Calculated properties

Task: estimate the scalar-relativistic r²SCAN result for an isolated neutral O–O atom pair (lowest-energy spin-unrestricted solution found).
Answer: total spin squared ⟨S²⟩ at an interatomic distance of 0.3 Å 2.00, total spin squared ⟨S²⟩ at an interatomic distance of 0.35 Å 2.00, total spin squared ⟨S²⟩ at an interatomic distance of 0.4 Å 2.00, total spin squared ⟨S²⟩ at an interatomic distance of 0.45 Å 2.00, total spin squared ⟨S²⟩ at an interatomic distance of 0.5 Å 2.00 and total spin squared ⟨S²⟩ at an interatomic distance of 0.6 Å 2.00

Task: estimate the optB88-vdW on rev-vdW-DF2 geometries result for an ordered monolayer of the alcohol C18H38O (R-OH → RO* + ½ H2, R = octadecyl) on bare Cu(111) (3.64 molecules per nm², 1 per cell) (remark: not checked against measurements; noisy by about 0.05 eV).
Answer: substrate work function before coating 5.08 eV

Task: estimate the harmonic transition-state theory on rev-vdW-DF2 result for Si3H8* + Cl* → SiH3SiH2SiH2* + HCl* on the Si-terminated (10-11) surface of hexagonal MoSi2 (remark: this method missed its lab check on barriers; a bond is so stretched that an adsorbate may be little more than its pieces; a lower path, on which other bonds change too, may exist).
Answer: log10 of the reverse rate constant in s⁻¹ at 300 °C, per site at unit coverages 0.4

Q: What does r²SCAN give for the 12 O atoms (those within 4 Å of the defect) at an O vacancy (charge 0; the missing O was bonded to 2 In and 1 Ga; nearest metals In at 1.7 Å, In at 1.9 Å, Ga at 2.3 Å, In at 3.3 Å and In at 3.7 Å) in amorphous indium gallium zinc oxide with an atomic ratio of In:Ga:Zn = 3:1:2 (remark: not checked against measurements; a learned potential made the glass; it may ionize in a larger cell)?
A: The mean O 1s ΔBE (initial state, same atoms, defective minus defect-free) is -0.07 eV.

Q: What does ωB97M-V/SMD//B3LYP-D4 give for the aqueous cleavage of the Ge-S bond of Ge(OH)3-SGeH3 (a cluster model of sulfur-passivated germanium) by HF with H3O⁺ (1 M pre-complexed etchant, +3 explicit H2O, associative route) (remark: this method missed its lab check)?
A: The electronic energy of the post-reactive complex measured from the reactants at infinite separation is -27.9 kJ/mol.

Task: estimate the rev-vdW-DF2 result for the surface reaction NH3_ads → NH2_ads + H_ads on single-crystal Ni(111) (remark: this method missed its lab check).
Answer: E_TS − E_IS, with the adsorbed reactant as initial state 1.26 eV and apparent activation energy relative to the gas-phase reactant 0.28 eV

Q: What does HSE06 + Boltzmann transport with a constant relaxation time give for MgHg (Pm-3m) (r2SCAN structure) (remark: the same calculation in r2SCAN missed its lab check on Hall coefficients for a constant mean free path; the mean Hall coefficient's sign depends on the scattering that is assumed)?
A: The ordinary Hall effect (OHE) coefficient at 295 K (weak field, negative for electrons) is 0.027 ×10⁻¹⁰ m³/C.

Task: estimate the scalar-relativistic LDA result for a neutral Ga atom interacting with a neutral Os atom in vacuum (lowest-energy spin-unrestricted solution found) (remark: unlike r2SCAN's).
Answer: twice the total spin projection (2S_z) at 1.4 Å 1 and twice the total spin projection (2S_z) at 1.5 Å 1

Q: What does DD-PBE0 give for oxygen vacancy in amorphous indium–gallium–zinc oxide (In:Ga:Zn atomic ratio 3:2:1) (mean value over the sites) (remark: a learned potential made the glass; not checked against measurements; only 14 of 32 sites gave a value; in r2SCAN it would probably ionise first at most sites; a larger cell would probably lower r2SCAN's barrier at most sites)?
A: The lowest single-hop vacancy migration barrier, charge 0 is 1.56 eV.

Q: What does B2GP-PLYP-D3(BJ)//ωB97X-D3(BJ) give for the gas-phase dissociative electron attachment e⁻ + GeH2(NMe3) → GeH2⁻ + NMe3 (remark: not checked against measurements)?
A: The 0 K thermochemical threshold energy is 0.24 eV.

Q: What does r²SCAN with HSE06 band edges give for Na on Hf's site in HfO2 (P42/nmc) (in the growth that favours it most, with chemical potentials relative to the elements of -2.36 eV for Na and -9.07 eV for Hf) (remark: not checked against measurements)?
A: The formation energy in the -1 charge state with the Fermi level at the valence band maximum is 5.62 eV, the formation energy in the -2 charge state with the Fermi level at the valence band maximum is 7.51 eV, the formation energy in the -3 charge state with the Fermi level at the valence band maximum is 8.56 eV and the defect formation energy E^f for a mid-gap Fermi level is -0.99 eV.

Task: estimate the r²SCAN+rVV10 result for the etch step *WCl + *Cl → WCl2(g) (the W is an adatom, and takes Cl from the terrace) on W(110) with 0.9×10¹⁴ cm⁻² Cl adsorbed on the terrace (1.13 nm^2 surface supercell) (remark: not checked against measurements; a higher saddle may lie on the way; the open-shell product is less sure).
Answer: maximum energy climb along the path through desorption, from any state to a later one 6.97 eV